Simulation summary

## Tl₄H₃F [#139]
MN12-L results
density of states within about 0.2 eV of the Fermi energy: 0.157 states/eV per atom

## Cd₃STe₂ [#164], with the lattice vectors of Ca₃STe₂
MS-B86bl results
density of states within about 0.2 eV of the Fermi energy: 0.372 states/eV per atom

## ScAg₅Si [#123]
r²SCAN+SOC results
density of states within about 0.2 eV of the Fermi energy: 0.483 states/eV per atom

## NiCuAl [Cmcm], +2.4% biaxial strain in the (010) plane
hybrid DFT (HSE06) results
density of states within about 0.2 eV of the Fermi energy: 0.220 states/eV per atom
ΔE vs. the undeformed cell: 11.46 meV atom⁻¹
⟨σ∥⟩ (tension positive): 6.279 GPa

## Mg₂YSi₂ [#123], +1.6% equibiaxial strain in (001)
DFT (PBEsol) results
density of states within about 0.2 eV of the Fermi energy: 0.347 states/eV per atom
ΔE vs. the undeformed cell: 4.984 meV atom⁻¹
⟨σ∥⟩ (tension positive): 2.449 GPa

## YLaAl2Si2 [P-3m1], on the lattice of CaLaAl2Si2
LAK results
density of states within about 0.2 eV of the Fermi energy: 0.293 states/eV per atom

## TaPtSe₃Te [#8], -2.4% equibiaxial strain in (100)
HSE06+D3(BJ) results
density of states within about 0.2 eV of the Fermi energy: 0.407 states/eV per atom
ΔE vs. the undeformed cell: 12.36 meV atom⁻¹
⟨σ∥⟩ (tension positive): -3.808 GPa

## A15 Ti₃Pd
hybrid DFT (HSE06) results
density of states within about 0.2 eV of the Fermi energy: 0.683 states/eV per atom

## CeCoGe₃ [#107], +1% axial strain in the [100] direction
r²SCAN+SOC results
density of states within about 0.2 eV of the Fermi energy: 1.205 states/eV per atom
ΔE vs. the undeformed cell: 0.880 meV atom⁻¹
σ_uniaxial (tensile > 0): 1.539 GPa

## LaHfP₂ [#166]
mBEEF results
density of states within about 0.2 eV of the Fermi energy: 0.356 states/eV per atom
mean Fermi velocity ⟨vF⟩: 6.576 10⁵ m/s

## Ga₄Sb₃As [#156]
hybrid DFT (HSE06) results
density of states within about 0.2 eV of the Fermi energy: 0.014 states/eV per atom

## LaRh₂SiAs [#107]
DFT (r2SCAN) results
density of states within about 0.2 eV of the Fermi energy: 0.542 states/eV per atom
intraband plasma frequency ωp (isotropic average): 3.371 eV
basal-plane Drude plasma energy ħω_p: 2.929 eV
bare c-axis plasma frequency ωp,c: 4.114 eV
direction-averaged ρλ: 16.70 10⁻¹⁶ Ω m²
basal-plane ρλ: 19.08 10⁻¹⁶ Ω m²

## Ti₄GaSn [#187]
DFT (PBEsol) results
density of states within about 0.2 eV of the Fermi energy: 1.027 states/eV per atom

## BaRhIrAl₂ [#119], with the lattice vectors of BaRhIrSn₂
SG4 results
density of states within about 0.2 eV of the Fermi energy: 0.407 states/eV per atom

## TaNbSSe₃ [#156]
HSE06+D3(BJ) results
density of states within about 0.2 eV of the Fermi energy: 0.675 states/eV per atom
arithmetic mean of the Voigt and Reuss shear moduli: 31.62 GPa
E_VRH: 81.22 GPa
stiffness matrix element C11: 189.1 GPa
stiffness matrix element C12: 61.68 GPa
stiffness matrix element C13: 11.09 GPa

## SnPbGe₄ [#44], +2.25% [010]/[100] shear strain
DFT (r2SCAN) results
density of states within about 0.2 eV of the Fermi energy: 0.127 states/eV per atom
ΔE vs. the undeformed cell: 0.988 meV atom⁻¹
tangential stress: 0.507 GPa

## VAg3 [Pm-3m], on the lattice of VPd3
hybrid DFT (HSE06) results
density of states within about 0.2 eV of the Fermi energy: 0.294 states/eV per atom
spin polarisation near the Fermi level: -17.16 %
max. atomic spin moment ms: 2.940 μB

## Lu₃C₂ [#164], with the lattice vectors of Y₃C₂
DFT-LDA results
density of states within about 0.2 eV of the Fermi energy: 0.397 states/eV per atom

## HfTiMoPd [#99]
r²SCAN+SOC results
density of states within about 0.2 eV of the Fermi energy: 0.629 states/eV per atom
mean Fermi velocity ⟨vF⟩: 3.881 10⁵ m/s

## Hf₄AuC₂S [#187]
hybrid DFT (HSE06) results
density of states within about 0.2 eV of the Fermi energy: 0.423 states/eV per atom

## Ru₂PtAl₃ [#65]
DFT (r2SCAN) results
density of states within about 0.2 eV of the Fermi energy: 0.218 states/eV per atom
intraband plasma frequency ωp (isotropic average): 5.239 eV
direction-averaged ρλ: 15.42 10⁻¹⁶ Ω m²

## CdZnPb₂As₄ [#82], with the lattice vectors of MgZnPb₂As₄
DFT (r2SCAN) results
density of states within about 0.2 eV of the Fermi energy: 0.040 states/eV per atom

## AuInSb₂ [#123]
N12 results
density of states within about 0.2 eV of the Fermi energy: 0.512 states/eV per atom
stiffness matrix element C11: 42.98 GPa
stiffness matrix element C12: 63.22 GPa
stiffness matrix element C13: 45.16 GPa
stiffness matrix element C33: 46.65 GPa
stiffness matrix element C44: 16.74 GPa

## FePdCu₂ [#99]
MGGAC results
density of states within about 0.2 eV of the Fermi energy: 0.510 states/eV per atom
mean Fermi velocity ⟨vF⟩: 4.874 10⁵ m/s
spin polarisation near the Fermi level: -44.41 %
max. atomic spin moment ms: 3.193 μB

## InGa₂N₂As [#156], +3.6% equibiaxial strain in (101̄0)
DFT-LDA results
density of states within about 0.2 eV of the Fermi energy: 0.108 states/eV per atom

## Mn₂CoGe [#216], -3% equibiaxial strain in (001)
DFT (r2SCAN) results
remark: doubtful: two programs disagree under PBEsol
density of states within about 0.2 eV of the Fermi energy: 0.489 states/eV per atom
spin polarisation near the Fermi level: -22.24 %
ΔE vs. the undeformed cell: 0.222 meV atom⁻¹
⟨σ∥⟩ (tension positive): -0.060 GPa

## Li₇Sb [#187]
OFR2 results
density of states within about 0.2 eV of the Fermi energy: 0.294 states/eV per atom

## Ca₄Ag [#87]
DFT (r2SCAN) results
density of states within about 0.2 eV of the Fermi energy: 0.911 states/eV per atom

## ZnCuAl [#40], with the lattice vectors of AuCuAl
r²SCAN+SOC results
density of states within about 0.2 eV of the Fermi energy: 0.183 states/eV per atom

## Zr₂Ir [#140]
DFT (r2SCAN) results
density of states within about 0.2 eV of the Fermi energy: 0.981 states/eV per atom

## TaAu [P21/m], on the lattice of VAu
optB88-vdW results
remark: doubtful
density of states within about 0.2 eV of the Fermi energy: 0.720 states/eV per atom

## LaO₂ [#2]
optB88-vdW results
density of states within about 0.2 eV of the Fermi energy: 0.743 states/eV per atom